1. dimolybdenum carbide (Mo2C) (Pbcn), Al-for-Mo substitution (Al_{Mo}): optB86b-vdW on r²SCAN geometries (remark: not checked against measurements) dissolution energy of Al with elemental bulk Al and Mo as reference states 0.47 eV
2. wurtzite AlN alloyed with Mg and Ti at 12.5% and 12.5% of the cation sites, respectively, cell relaxed to zero stress, single Al36Mg6Ti6N48 SQS, lowest-energy polarization inversion path found with no imposed uniformity, 48 f.u.: r²SCAN+rVV10 (remark: not checked against measurements) ferroelectric switching energy barrier 70.4 meV per formula unit
3. TiCp2Me2 adsorbed on bare Cu(111), molecularly adsorbed at 1.14 per nm²: r²SCAN+rVV10 E_def(surface) 0.02 eV, ΔE_def of the adsorbate 0.07 eV, interaction energy of the deformed adsorbate and surface -1.04 eV, E_c^nl contribution to E_ads -0.65 eV
4. a regular Al-O bond near the interface of amorphous Al2O3 on amorphous InGaZnO4, 0.1 Å into the amorphous InGaZnO4 from interface 1, total charge 0, reaction: Al-O + H2 → Al-H + H-O: r²SCAN+rVV10 (remark: one path at one site in one model; the bonds that change differ from those named; a doubtful saddle; no saddle lies above both ends; not checked against measurements) relative energy of the transition state (zero: separated neutral site and H2 gas molecule) 2.03 eV
5. hydroxylated monoclinic HfO2(-111), with 2.3 terminal OH and 2.3 bridging OH per nm², band of the skeletal bend at C bonded to two C and N (mixed with the skeletal bend at CH bonded to two C; the 2nd highest in wavenumber of 4 such; one mode per cell) at the reacting site after the step OH* + aniline → NHPh* + H2O, 1.3 nm² cell: r²SCAN+rVV10 (remark: not checked against measurements; the product may have lower forms) infrared intensity per cell for polarization perpendicular to the surface 9.5 km/mol
6. tetragonal (P42/nmc) ZrO2 with Sn on 18.8% of the cation sites, stress-free, one quasi-random Zr26Sn6O64 cell: PBEsol (remark: not checked against measurements) direction-averaged optical permittivity 5.45
7. gaseous V(NMe2), name: (dimethylamido)vanadium: binary-encounter-Bethe (BEB) theory on Hartree-Fock orbitals with an ωB97M-V threshold (remark: not checked against measurements; Hartree-Fock's electronic state may differ from DFT's) ⟨σ_ion v⟩ for Maxwellian electrons at kT_e = 2 eV 1.7e-15 m³/s, ⟨σ_ion v⟩ for Maxwellian electrons at kT_e = 3 eV 7.1e-15 m³/s, ⟨σ_ion v⟩ for Maxwellian electrons at kT_e = 5 eV 2.8e-14 m³/s, ⟨σ_ion v⟩ for Maxwellian electrons at kT_e = 10 eV 1.1e-13 m³/s
8. amorphous-phase InGaZnO4, O atom (bonded to 2 In and 1 Ga; 2.59 Å from the defect) at interstitial H (charge -1; as a hydroxyl; nearest metals Zn at 2.4 Å, Ga at 2.6 Å, In at 2.6 Å, In at 2.9 Å and Zn at 3.2 Å): HSE06 on r²SCAN geometries (remark: such values missed their lab check; a learned potential made the glass; it may ionize in a larger cell; metals trap two of the electrons, and in HSE06 such forms are almost never as stable as charge +1; includes a lasting rearrangement of the glass) ¹⁷O quadrupolar coupling constant C_Q 2.85 MHz
9. Ru(0001), with a quarter layer of O in hcp hollows (2×2) versus methylated amorphous SiO2 (a model of SiOCH), with 2.8 Si-CH3 and 1.4 OH per nm², initial uptake of bis(ethylcyclopentadienyl)ruthenium with no inhibitor, precursor at 10 Pa: transition-state theory on rev-vdW-DF2//r²SCAN+rVV10 (no better than guessing on published processes) (remark: this method missed its lab check on sticking probabilities; first steps on ideal surfaces, not a film's selectivity; one patch of a glass that a learned potential made; the limits are for a further step that takes 1 s or no time; the slab may have a lower form; this approach missed its lab check on selectivity; uptake on O-covered Ru may be too high; uptake on SiOCH may be too high) lower limit of log10 of the uptake rate on O-covered Ru over that on SiOCH (150 °C) 19.1, upper limit of log10 of the uptake rate on O-covered Ru over that on SiOCH (150 °C) 22
10. bare (010) surface of NiSi (space group Pnma, b < a and b < c), O atom (bonded to 2 Si of the surface) of reacted NO (split into N (on Ni and Si) and O (on Si)), adsorbed at an areal density of 0.89/nm²: r²SCAN on r²SCAN+rVV10 geometries (remark: the thin slab distorts; the surface is metastable, as it has a lower form; other products may be lower) O Bader charge (ground state) -1.60 e, QTAIM charge of O in the presence of the core hole, including the hole's charge -0.98 e, Bader electron gain ΔN of the adsorbate in response to core ionization (overestimates the transferred charge) 0.41
11. aqueous equilibrium [MoO3(H3SiO4)]⁻ + H4SiO4 ⇌ [MoO2(H3SiO4)2(OH)]⁻, ligand, in any protonation state: silicate: ωB97M-V/SMD//B3LYP-D4 with 12 explicit outer waters plus a DLPNO-CCSD(T) correction found without them (remark: not checked against measurements, and ωB97M-V/SMD's mean absolute error on binding constants is 1.8 log units) base-10 logarithm of the equilibrium constant at 25 °C -5.0
12. an antiparallel bilayer of PtSe2 in AbC AcB stacking, at -2% biaxial strain, sites lettered from the bottom, anions in capitals: r²SCAN+rVV10 (remark: not checked against measurements) valence band maximum with respect to the top-side vacuum level, at 0.24 of the Γ→K distance -5.452 eV, proportion of the valence-band-edge state localised in layer 1 from the bottom 53 %, proportion of the valence-band-edge state localised in layer 2 from the bottom 47 %, conduction band minimum at 0.75 of the way along Γ–K relative to the top vacuum level -4.501 eV, share of the CBM partial charge density in layer 1 from the bottom 35 %, share of the CBM partial charge density in layer 2 from the bottom 65 %
13. a-Si3N4 slab terminated by NH2 (4.3 nm⁻²) and NH (4.3 nm⁻²), H2O adsorbed on a full inhibitor layer of CF3COOH (bound by CF3COOH + NH2* → C2O2F3* + NH3; 3.4 per nm²), 1.16 nm² periodic slab model: transition-state theory on rev-vdW-DF2//r²SCAN+rVV10 (remark: r2SCAN+rVV10 missed its lab check on layers' densities and losses; one patch of a glass that a learned potential made; the slab has a lower form) Arrhenius activation energy E_a,des for desorption of the intact molecule, T = 250 °C 0.46 eV, log10 of the molecular desorption rate constant in s⁻¹ at 150 °C 9.7, log10 of the molecular desorption rate constant in s⁻¹ at 250 °C 10.8, log10 of the molecular desorption rate constant in s⁻¹ at 350 °C 11.5, log10 of the molecular desorption rate constant in s⁻¹ at 450 °C 12.0
14. gas-phase dissociative electron attachment e⁻ + Ti(OiPr)3 → Ti(OiPr)2⁻ + OiPr: PBE0-D3(BJ)//ωB97X-D3(BJ) (remark: not checked against measurements) minimum energy thermochemically required for the reaction at 0 K 4.15 eV
15. CCHCH2CCCH2CH2CHO on Ir(211): r²SCAN+rVV10//rev-vdW-DF2 (remark: the same calculation in rev-vdW-DF2 missed its lab check) formation energy referenced to gas-phase CH4, H2O and H2 6.77 eV
16. periclase (magnesia), defect pair of a vacancy on the Mg sublattice and a Li-for-Mg substitution (V_{Mg}–Li_{Mg}), lowest-energy configuration for each charge state: HSE06 (remark: the supercell may bias an open shell's anisotropy; a charge isn't stable at this strain; not checked against measurements) change in defect formation energy at +2% biaxial strain in the (001) plane, most favorable orientation, charge state -1, Fermi level at the VBM -151 meV
17. gaseous PdMe, name: methylpalladium: binary-encounter-Bethe (BEB) theory on Hartree-Fock orbitals with an ωB97M-V threshold (remark: not checked against measurements; Hartree-Fock's electronic state may differ from DFT's) total electron-impact ionization cross section Q_ion(50 eV) 8.68 Å², total electron-impact ionization cross section Q_ion(70 eV) 9.12 Å², total electron-impact ionization cross section Q_ion(100 eV) 8.95 Å², total electron-impact ionization cross section Q_ion(200 eV) 7.31 Å², total electron-impact ionization cross section Q_ion(500 eV) 4.44 Å², total electron-impact ionization cross section Q_ion(1000 eV) 2.73 Å²
18. bare Pt(111) following bromine adsorption, 15.0 × 10¹⁴ cm⁻² Br added, reaction HBr(g) → Br(surface) + 1/2 H2(g), in-plane supercell area: 0.80 nm2: RPBE//r²SCAN+rVV10 (remark: r2SCAN+rVV10 missed its lab check; a rebuilt layer, which a real surface needn't reach; r2SCAN+rVV10's magnetism here may be an artefact) mean reaction energy between zero coverage and this coverage 0.03 eV
19. He + Li system (two neutral atoms in free space), pair potential normalized to the Coulomb repulsion of the bare nuclei, lowest electronic state obtained: scalar-relativistic r²SCAN (remark: not checked against measurements) Coulomb screening factor for atoms 0.05 Å apart 0.791, Coulomb screening factor for atoms 0.07 Å apart 0.722, Coulomb screening factor for atoms 0.1 Å apart 0.635, Coulomb screening factor for atoms 0.125 Å apart 0.576, Coulomb screening factor for atoms 0.15 Å apart 0.527, Coulomb screening factor for atoms 0.2 Å apart 0.453
20. pristine W(100), one impact of a neutral 15 eV He atom, normal incidence, impact parameters 1.16 and 1.63 Å to two top-layer W atoms, slab at 0 K, depth measured from the topmost host atom, positive inward: r²SCAN molecular dynamics (remark: one trajectory, not a mean) instantaneous separation r between the projectile and its nearest neighbour at 0.5 fs 3.52 angstrom, instantaneous separation r between the projectile and its nearest neighbour at 2.9 fs 2.92 angstrom, instantaneous separation r between the projectile and its nearest neighbour at 5.3 fs 2.33 angstrom, instantaneous separation r between the projectile and its nearest neighbour at 7.8 fs 1.80 angstrom, instantaneous separation r between the projectile and its nearest neighbour at 10.5 fs 1.39 angstrom, instantaneous separation r between the projectile and its nearest neighbour at 13.9 fs 1.38 angstrom
21. acid hydrolysis of the Si–O bond in the SiO2 cluster model Si(OH)2F-OSiH3 by aqueous H3O⁺, extra explicit waters: 2, etchant: 1 M, mechanism: associative: r²SCAN-D4/SMD//B3LYP-D4 (remark: this method missed its lab check; probably too high, as the hydronium must stay beside the bond) free energy of the pre-reaction complex with respect to the isolated reactants at 25 °C 17.7 kJ/mol, Gibbs energy of activation for TS1 measured from the separated reactants (Si-O formation and H transfer, 25 °C) 77.5 kJ/mol, ΔG for forming the first intermediate, an adduct, from the separate reactants at 25 °C 73.9 kJ/mol, Gibbs energy ΔG of the 2nd intermediate (addition complex) relative to the infinitely separated reactants at 25 °C 75.2 kJ/mol, Gibbs energy ΔG of the Si–O bond-breaking transition state TS3 at 25 °C referenced to infinitely separated reactants 76.1 kJ/mol, product-complex free energy at 25 °C, referenced to the free reactants 46.9 kJ/mol
22. bare Ge(100), with buckled dimers (p(2×2)), reaction PCl3 → PCl2* + Cl*, 1.28 nm² cell, gas at 10 Pa: transition-state theory on optB88-vdW//r²SCAN+rVV10 (remark: r2SCAN+rVV10 missed its lab check on sticking probabilities; a by-product's leaving isn't counted; a lower path may exist; the product can fall back, so it assumes a further step that takes 1 s) log10 of the net turnover frequency in s⁻¹ at 150 °C, neglecting competing reactions 4.3, log10 of the net turnover frequency in s⁻¹ at 250 °C, neglecting competing reactions 4.3, log10 of the net turnover frequency in s⁻¹ at 350 °C, neglecting competing reactions 3.7, log10 of the net turnover frequency in s⁻¹ at 450 °C, neglecting competing reactions 1.8
23. F atom loss from gaseous SnF4(C2H4) to form SnF3(C2H4): ωB97M-V//ωB97X-D3(BJ) (remark: not checked against measurements) bond dissociation energy D_0 4.60 eV
24. corundum (aluminum oxide), Cd-for-Al substitution (Cd_{Al}), direction-averaged, q = -1, n_def = 1e20 cm⁻³, carrier-phonon scattering not included: r²SCAN + T-matrix and Boltzmann transport (remark: this method missed its lab check on dopants that give free carriers; the defect's scattering is probably a little low; may not be converged in the phonon mesh) κ_lat at 300 K with boundary scattering (L = 20 nm) 10.9 W/mK, κ_lat at 300 K with boundary scattering (L = 100 nm) 16.6 W/mK, κ_lat at 300 K with boundary scattering (L = 1000 nm) 23.2 W/mK